Calculated properties

orthorhombic PtNiSi3 [Pnma]
functional: GGA-PBE
formation energy: -0.38 eV/atom